SevenNet-l3i5 (machine-learned potential) predicts that LaCoPtSi2 [P4/nmm] has a bulk modulus of 133 GPa. rVV10 predicts that Mo$_{3}$VS$_{8}$ (molybdenum vanadium sulfide) [Pmm2, #25] has a density of states within about 0.4 eV of the Fermi level of 0.320 states/eV per atom. DFT (PBEsol) predicts that Ni$_{3}$Si$_{4}$ (nickel silicide) [C2/m, #12] has a volume of 12 Å³/atom. revPBE0 gives ScSb$_{3}$Se$_{4}$Te$_{2}$ [Cm, #8] (under uniaxial strain of -2% in the [010] direction) a theoretical band gap of 1.5 eV. DFT (PBEsol) gives intermetallic Ti$_{3}$Sn [Pm-3m, #221] ([110]–[001] shear strain: +1.12%) a density of states within about 0.2 eV of the Fermi level of 1.458 states/eV per atom, an energy relative to the unstrained cell of 0.637 meV/atom and a shear stress of 1.037 GPa. DFT (PBEsol) predicts that intermetallic Pt$_{8}$Sn [I4/mmm, #139] has a theoretical band gap of 0.0 eV. HSEsol predicts that Hg$_{2}$ZnTe$_{3}$ (mercury zinc telluride) [I4/mmm, #139] has a theoretical band gap of 0.0 eV. r2SCAN+D3(BJ) gives C$_{7}$H$_{4}$NiO$_{2}$S$_{7}$ [C2/c, #15] (pressurized to 2 GPa) (remark: doubtful: two programs disagree under rVV10) a hole mass (harmonic mean over directions) of 4.100 m_e. hybrid DFT (HSE06) gives Zr2Nb2Ge3 [C2/m] (+2.25% biaxial strain in the (001) plane) a theoretical band gap of 0.0 eV. vdW-DF2 predicts that ZrAl3-type Pd$_{3}$In ((001) biaxial strain, ε$_{∥}$ = +1%, ε$_{⊥}$ = 0) (remark: doubtful: the average over energy may be far from the value at the Fermi level itself, and can even change the other way) has a density of states within about 0.2 eV of the Fermi level of 0.355 states/eV per atom. DFT (r2SCAN) gives C$_{7}$H$_{6}$N$_{2}$ [P2$_{1}$, #4] (pressurized to 1 GPa) a theoretical smallest direct gap of 3.701 eV. hybrid DFT (HSE06) gives Zr$_{2}$FeGaC (zirconium iron gallium carbide) [P4/mmm, #123] (remark: not the ground state) a volume of 16 Å³/atom. PBEsol+D3(BJ) gives C21H12OS2 [P2/c] a theoretical band gap of 0.8 eV. hybrid DFT (HSE06) gives GeS$_{2}$ (germanium disulfide) [P3$_{1}$21, #152] a theoretical smallest direct gap of 3.157 eV and a hole mass (harmonic mean over directions) of 1.207 m_e. In experiments on Fe (Im-3m), the saturation moment per atom is 2.216 μB (extrapolated to 0 K). PBEsol+SOC predicts that A15 Fe [Pm-3n] has a magnetic moment of 2.3 μB/atom. DFT (LDA) gives HfPtS4 [P1] (at 3 GPa) a hole mass (harmonic mean over directions) of 0.847 m_e. DFT (LDA) gives Sc4Sb2BiP [P-3m1] a density of states within about 0.2 eV of the Fermi level of 0.260 states/eV per atom. hybrid DFT (HSE06) predicts that tetragonal perovskite SZO (pressurized to 3 GPa) has an electron effective mass of 0.64 m_e. PET-OMat-S (machine-learned potential) gives TaTi$_{3}$C$_{2}$V$_{2}$ [Pmm2, #25] (remark: without LO-TO splitting) a highest zone-center phonon of 742 cm-1. DFT (LDA) predicts that C$_{16}$H$_{4}$F$_{6}$P$_{2}$Se$_{2}$ [P-1, #2] has an electron effective mass of 4.23 m_e. DFT (r2SCAN) predicts that Nb$_{2}$WVSe$_{8}$ (niobium tungsten vanadium selenide) [Cmmm, #65] has a magnetic moment of 0.1 μB/atom. DFT (PBEsol) predicts that Cu (copper) [I4/mmm, #139] has a density of states within about 0.2 eV of the Fermi level of 0.309 states/eV per atom and a mean Fermi velocity of 10.83 10⁵ m/s. PBEsol+DMFT predicts that intermetallic Fe$_{5}$CoPd$_{2}$Ni$_{2}$ [P4/mmm, #123] (under biaxial strain of -2% in the (001) plane) has a largest lasting moment of a d shell in the paramagnet of 2.546 μB and a largest instantaneous moment of a d shell of 2.767 μB. HSE06+D3 predicts that C$_{4}$H$_{5}$N$_{3}$O$_{2}$ [P1, #1] (under uniaxial strain of +2% in the [010] direction) has a longest distance from C to its first shell of neighbours of 1.412 Å and a mean transverse strain of -0.300 %.